Task: estimate the r²SCAN+U result for FeO6Sr2Ta (#14).
Answer: r2SCAN+U BTE phonon MFP at 50% thermal conductivity accumulation at 300 K 4.1 nm and 4-phonon to total scattering rate ratio τ_4ph⁻¹/τ_tot⁻¹ for heat-carrying modes (phonon BTE, r2SCAN+U, 300 K) 14.7 %

Task: estimate the r²SCAN+U result for MnSeO3 (Pnma).
Answer: r2SCAN+U BTE phonon MFP at 50% thermal conductivity accumulation at 300 K 11.6 nm and 4-phonon to total scattering rate ratio τ_4ph⁻¹/τ_tot⁻¹ for heat-carrying modes (phonon BTE, r2SCAN+U, 300 K) 5.5 %

Q: What does r²SCAN+U give for Ba3Cu4O20SrY8 (#6)?
A: The r2SCAN+U BTE phonon MFP at 50% thermal conductivity accumulation at 300 K is 3.9 nm and the 4-phonon to total scattering rate ratio τ_4ph⁻¹/τ_tot⁻¹ for heat-carrying modes (phonon BTE, r2SCAN+U, 300 K) is 20.8 %.

Task: estimate the r²SCAN+U result for nickel arsenate (#64).
Answer: r2SCAN+U BTE phonon MFP at 50% thermal conductivity accumulation at 300 K 80.4 nm, 4-phonon to total scattering rate ratio τ_4ph⁻¹/τ_tot⁻¹ for heat-carrying modes (phonon BTE, r2SCAN+U, 300 K) 2.7 % and enhancement of lattice thermal conductivity by isotopic purification at 300 K (r2SCAN+U) 0.98 %

Q: What does r²SCAN+U give for Ni4O9Ta2 (#165)?
A: The r2SCAN+U BTE phonon MFP at 50% thermal conductivity accumulation at 300 K is 84.0 nm and the 4-phonon to total scattering rate ratio τ_4ph⁻¹/τ_tot⁻¹ for heat-carrying modes (phonon BTE, r2SCAN+U, 300 K) is 4.4 %.

Q: What does r²SCAN+U give for Ag2CrGaO4 (#10)?
A: The r2SCAN+U BTE phonon MFP at 50% thermal conductivity accumulation at 300 K is 68.5 nm and the 4-phonon to total scattering rate ratio τ_4ph⁻¹/τ_tot⁻¹ for heat-carrying modes (phonon BTE, r2SCAN+U, 300 K) is 16.0 %.

Q: What does r²SCAN+U give for BaMn2(PO4)2 (R-3)?
A: The r2SCAN+U BTE phonon MFP at 50% thermal conductivity accumulation at 300 K is 9.0 nm and the 4-phonon to total scattering rate ratio τ_4ph⁻¹/τ_tot⁻¹ for heat-carrying modes (phonon BTE, r2SCAN+U, 300 K) is 11.8 %.

Task: estimate the r²SCAN+U result for NiO3Ta (#2).
Answer: r2SCAN+U BTE phonon MFP at 50% thermal conductivity accumulation at 300 K 18.9 nm and 4-phonon to total scattering rate ratio τ_4ph⁻¹/τ_tot⁻¹ for heat-carrying modes (phonon BTE, r2SCAN+U, 300 K) 10.0 %

Task: estimate the r²SCAN+U result for Mn5O8 (#12).
Answer: r2SCAN+U BTE phonon MFP at 50% thermal conductivity accumulation at 300 K 50.8 nm and 4-phonon to total scattering rate ratio τ_4ph⁻¹/τ_tot⁻¹ for heat-carrying modes (phonon BTE, r2SCAN+U, 300 K) 5.0 %

Task: estimate the r²SCAN+U result for Ca3Mo2O7 (#9).
Answer: r2SCAN+U BTE phonon MFP at 50% thermal conductivity accumulation at 300 K 41.5 nm and 4-phonon to total scattering rate ratio τ_4ph⁻¹/τ_tot⁻¹ for heat-carrying modes (phonon BTE, r2SCAN+U, 300 K) 4.8 %

Q: What does r²SCAN+U give for NiAsO3 (P1)?
A: The r2SCAN+U BTE phonon MFP at 50% thermal conductivity accumulation at 300 K is 41.1 nm, the 4-phonon to total scattering rate ratio τ_4ph⁻¹/τ_tot⁻¹ for heat-carrying modes (phonon BTE, r2SCAN+U, 300 K) is 5.0 % and the enhancement of lattice thermal conductivity by isotopic purification at 300 K (r2SCAN+U) is 0.5 %.

Task: estimate the r²SCAN+U result for farringtonite-type Co3(PO4)2 (P21/c).
Answer: r2SCAN+U BTE phonon MFP at 50% thermal conductivity accumulation at 300 K 17.9 nm and 4-phonon to total scattering rate ratio τ_4ph⁻¹/τ_tot⁻¹ for heat-carrying modes (phonon BTE, r2SCAN+U, 300 K) 11.0 %

Task: estimate the r²SCAN+U result for As2CoO6 (#162).
Answer: r2SCAN+U BTE phonon MFP at 50% thermal conductivity accumulation at 300 K 49.7 nm and 4-phonon to total scattering rate ratio τ_4ph⁻¹/τ_tot⁻¹ for heat-carrying modes (phonon BTE, r2SCAN+U, 300 K) 4.3 %

Q: What does r²SCAN+U give for CaCoTi(PO4)3 (R3c)?
A: The r2SCAN+U BTE phonon MFP at 50% thermal conductivity accumulation at 300 K is 5.2 nm and the 4-phonon to total scattering rate ratio τ_4ph⁻¹/τ_tot⁻¹ for heat-carrying modes (phonon BTE, r2SCAN+U, 300 K) is 32.1 %.

Task: estimate the r²SCAN+U result for Mg11Mn2O13 (#71).
Answer: r2SCAN+U BTE phonon MFP at 50% thermal conductivity accumulation at 300 K 40.4 nm and 4-phonon to total scattering rate ratio τ_4ph⁻¹/τ_tot⁻¹ for heat-carrying modes (phonon BTE, r2SCAN+U, 300 K) 7.0 %

Task: estimate the r²SCAN+U result for CrMgO12P3Ti (#161).
Answer: r2SCAN+U BTE phonon MFP at 50% thermal conductivity accumulation at 300 K 51.0 nm and 4-phonon to total scattering rate ratio τ_4ph⁻¹/τ_tot⁻¹ for heat-carrying modes (phonon BTE, r2SCAN+U, 300 K) 12.3 %